With transition-state theory on optB88-vdW//r²SCAN+rVV10, we obtain for the reaction Hf(NMe2)4 → HfC6H18N3* + C2H6N* (Hf(NMe2)4 = tetrakis(dimethylamido)hafnium) at a full inhibitor layer of aniline (bound by aniline → C6H6N* + ½ H2; 3.9 per nm²), less one molecule per cell, on O-precovered Mo(110) (θ = 0.5 ML, threefold hollows, 2×1 structure) (1.82 nm² cell, gas at 10 Pa) (remark: not checked against measurements; from a constrained structure, not a true saddle; the inhibitors move aside, over an unknown barrier; the product can fall back, so it assumes a further step that takes 1 s; the top may be a constrained point on the way into the layer; with estimated vibrations) a log10 of the net rate per site in s⁻¹, ignoring competing reactions (150 °C) of -20.9, a log10 of the net rate per site in s⁻¹, ignoring competing reactions (250 °C) of -20.9 and a log10 of the net rate per site in s⁻¹, ignoring competing reactions (350 °C) of -20.8.
Calculations on the reaction [C4H9S]* + HfCl4 → Cl* + [C4H9S]HfCl3 at a full inhibitor layer of butanethiol (bound by BuSH + OH* → C4H9S* + H2O; 3.8 per nm²), less one molecule per cell, on m-HfO2(-111) with surface hydroxyls present as bridging OH (2.3 nm⁻²) and terminal OH (2.3 nm⁻²) (1.31 nm² cell, gas at 10 Pa) with transition-state theory on optB88-vdW//r²SCAN+rVV10 (remark: not checked against measurements; no saddle was found; the adsorbed product is only the whole precursor, with a bridging ligand; the products lie above the transition state; with estimated vibrations) yield a log10 of the net rate per site in s⁻¹, ignoring competing reactions (150 °C) of -8.5, a log10 of the net rate per site in s⁻¹, ignoring competing reactions (250 °C) of -2.9 and a log10 of the net rate per site in s⁻¹, ignoring competing reactions (350 °C) of 0.6.
With transition-state theory on optB88-vdW//r²SCAN+rVV10, we obtain for the reaction Ir(MeCp)(chd) → Ir(chd)* + MeCp* (Ir(MeCp)(chd) = (1,3-cyclohexadiene)(methylcyclopentadienyl)iridium) on pristine Ru(0001) (1.01 nm² cell, gas at 10 Pa) (remark: r2SCAN+rVV10 missed its lab check on sticking probabilities; a higher saddle may lie on the way; crowded by its periodic images; the adsorbed molecule has a nearly broken bond) a log10 of the net rate per site in s⁻¹, ignoring competing reactions (150 °C) of 4.1, a log10 of the net rate per site in s⁻¹, ignoring competing reactions (250 °C) of 4.1, a log10 of the net rate per site in s⁻¹, ignoring competing reactions (350 °C) of 4.1 and a log10 of the net rate per site in s⁻¹, ignoring competing reactions (450 °C) of 4.0.
With transition-state theory on ωB97M-V//r²SCAN+rVV10, we obtain for the reaction Ru(EtCp)* + H2 → RuH(EtCp)* + H* (with that H on an atom that held the fragment) on methylated amorphous SiO2 (a model of SiOCH), with 2.8 Si-CH3 and 1.4 OH per nm², carrying the product of O-H* + Ru(EtCp)(NC4H4) → O-Ru(EtCp)* + pyrrole (1.45 nm² cell, gas at 10 Pa) (remark: not checked against measurements; one patch of a glass that a learned potential made; the product can fall back, so it assumes a further step that takes 1 s; the reference surface relaxed to a lower form; the slab may have a lower form) a log10 of the net rate per site in s⁻¹, ignoring competing reactions (150 °C) of -15.5, a log10 of the net rate per site in s⁻¹, ignoring competing reactions (250 °C) of -14.5, a log10 of the net rate per site in s⁻¹, ignoring competing reactions (350 °C) of -13.8 and a log10 of the net rate per site in s⁻¹, ignoring competing reactions (450 °C) of -13.3.
Calculations on the reaction ZnEt2 → ZnEt* + Et* (ZnEt2 = diethylzinc) at a full inhibitor layer of aniline (bound by aniline → C6H6N* + ½ H2; 4.5 per nm²) on bare TiN(100) (1.78 nm² cell, gas at 10 Pa) with transition-state theory on r²SCAN+rVV10 (remark: not checked against measurements; the product can fall back, so it assumes a further step that takes 1 s; with estimated vibrations) yield a log10 of the net rate per site in s⁻¹, ignoring competing reactions (150 °C) of -26.8, a log10 of the net rate per site in s⁻¹, ignoring competing reactions (250 °C) of -24.2 and a log10 of the net rate per site in s⁻¹, ignoring competing reactions (350 °C) of -22.5.
With transition-state theory on r²SCAN+rVV10, we obtain for the reaction HfCp(NMe2)3 → C11H22HfN3* + H* (by C-H scission; HfCp(NMe2)3 = (cyclopentadienyl)tris(dimethylamido)hafnium) at a full inhibitor layer of butanoic acid (bound by nPrCOOH → C4H7O2* + ½ H2; 6.1 per nm²) on bare Cu(111) (1.48 nm² cell, gas at 10 Pa) (remark: not checked against measurements; a surface atom is drawn up, over an unknown barrier; from a constrained structure, not a true saddle; the final products' energy is unknown; the inhibitors move aside, over an unknown barrier; with estimated vibrations) a log10 of the net rate per site in s⁻¹, ignoring competing reactions (150 °C) of -40.7, a log10 of the net rate per site in s⁻¹, ignoring competing reactions (250 °C) of -33.5 and a log10 of the net rate per site in s⁻¹, ignoring competing reactions (350 °C) of -28.5.
With transition-state theory on optB88-vdW//r²SCAN+rVV10, we obtain for the reaction MoCl5 → MoCl4* + Cl* at a full inhibitor layer of acetic acid (bound by AcOH + OH* → C2H3O2* + H2O; 4.1 per nm²) on model native oxide of Mo: a-MoO3, 4.1 OH nm⁻² (1.46 nm² cell, gas at 10 Pa) (remark: not checked against measurements; a product has no bond to the surface, and might desorb; a structure isn't fully relaxed; from a constrained structure, not a true saddle; may be too low, as electrons probably enter the slab's coarsely sampled conduction band; one patch of a glass that a learned potential made; the product can fall back, so it assumes a further step that takes 1 s; the reference layer relaxed to a lower form; the top may be a constrained point on the way into the layer; with estimated vibrations) a log10 of the net rate per site in s⁻¹, ignoring competing reactions (250 °C) of 0.7, a log10 of the net rate per site in s⁻¹, ignoring competing reactions (400 °C) of -2.5 and a log10 of the net rate per site in s⁻¹, ignoring competing reactions (550 °C) of -4.5.
Calculations on the reaction O-H* + Mo(PhEt)2 → O-Mo(PhEt)(PhEt·H)* (Mo(PhEt)2 = bis(ethylbenzene)molybdenum) on native oxide of tungsten, modeled as amorphous WO3 with 4.1 OH per nm² (1.46 nm² cell, gas at 10 Pa) with transition-state theory on r²SCAN+rVV10 (remark: this method missed its lab check on sticking probabilities; a lower path may exist; a spin crossing wasn't calculated; an electron probably moves on adsorption; one patch of a glass that a learned potential made; the adsorbed molecule is an ion; the path runs on past a lower product; the path was followed in a higher electronic state; the product can fall back, so it assumes a further step that takes 1 s; with estimated vibrations) yield a log10 of the net rate per site in s⁻¹, ignoring competing reactions (150 °C) of -9.1, a log10 of the net rate per site in s⁻¹, ignoring competing reactions (250 °C) of -7.8, a log10 of the net rate per site in s⁻¹, ignoring competing reactions (350 °C) of -8.1 and a log10 of the net rate per site in s⁻¹, ignoring competing reactions (450 °C) of -9.2.
With transition-state theory on optB88-vdW//r²SCAN+rVV10, we obtain for the reaction [C8H20NSi]* + Hf(NMe2)4 → NMe2* + [C8H20NSi]Hf(NMe2)3* (Hf(NMe2)4 = tetrakis(dimethylamido)hafnium) at a full inhibitor layer of (tert-butyl)(dimethylamino)dimethylsilane (bound by SiMe2(tBu)(NMe2) → SiC8H20N* + ½ H2; 2.0 per nm²) on pristine W(110) (1.48 nm² cell, gas at 10 Pa) (remark: not checked against measurements; from a constrained structure, not a true saddle; the final products' energy is unknown; with estimated vibrations) a log10 of the net rate per site in s⁻¹, ignoring competing reactions (150 °C) of -45.3, a log10 of the net rate per site in s⁻¹, ignoring competing reactions (250 °C) of -37.9 and a log10 of the net rate per site in s⁻¹, ignoring competing reactions (350 °C) of -32.9.
With transition-state theory on HSE06-D3(BJ)//r²SCAN+rVV10, we obtain for the reaction [C6H5O]* + MoCl5 → Cl* + [C6H5O]MoCl4 at a full inhibitor layer of phenol (bound by phenol → C6H5O* + H*; 1.7 per nm²) on amorphous Si3N4 with 4.3 NH2 and 4.3 NH per nm² (1.16 nm² cell, gas at 10 Pa) (remark: not checked against measurements; from a constrained structure, not a true saddle; its edge-sharing tetrahedra may be unusually reactive; its electronic state is in doubt; one patch of a glass that a learned potential made; the slab has a lower form; with estimated vibrations) a log10 of the net rate per site in s⁻¹, ignoring competing reactions (250 °C) of -8.3, a log10 of the net rate per site in s⁻¹, ignoring competing reactions (400 °C) of -5.8 and a log10 of the net rate per site in s⁻¹, ignoring competing reactions (550 °C) of -5.1.
Calculations on the reaction N-H* + MoCl5 → N-MoCl4* + HCl on 2×1 reconstruction of Si(100) with one NH2 and one H coadsorbed on each dimer and NH2 at the same end of every dimer in a row (1.18 nm² cell, gas at 10 Pa) with transition-state theory on optB88-vdW//r²SCAN+rVV10 (remark: r2SCAN+rVV10 missed its lab check on sticking probabilities; a higher saddle may lie on the way; includes a rearrangement of the surface; other bonds change too; the adsorbed by-product has given its proton to another atom; the adsorbed molecule has a nearly broken bond; the saddle covers only part of the step; the saddle may be that of another motion) yield a log10 of the net rate per site in s⁻¹, ignoring competing reactions (150 °C) of 4.1, a log10 of the net rate per site in s⁻¹, ignoring competing reactions (250 °C) of 4.1, a log10 of the net rate per site in s⁻¹, ignoring competing reactions (350 °C) of 4.1 and a log10 of the net rate per site in s⁻¹, ignoring competing reactions (450 °C) of 4.1.
With transition-state theory on HSE06-D3(BJ)//r²SCAN+rVV10, we obtain for the reaction O-H* + MoF6 → O-MoF5* + HF at a full inhibitor layer of ethanol (bound by EtOH + OH* → C2H5O* + H2O; 5.4 per nm²), less one molecule per cell, on amorphous Al2O3 with 7.2 OH per nm² (1.11 nm² cell, gas at 10 Pa) (remark: not checked against measurements; one patch of a glass that a learned potential made; the slab has a lower form; with estimated vibrations) a log10 of the net rate per site in s⁻¹, ignoring competing reactions (250 °C) of -8.7, a log10 of the net rate per site in s⁻¹, ignoring competing reactions (400 °C) of -7.0 and a log10 of the net rate per site in s⁻¹, ignoring competing reactions (550 °C) of -5.8.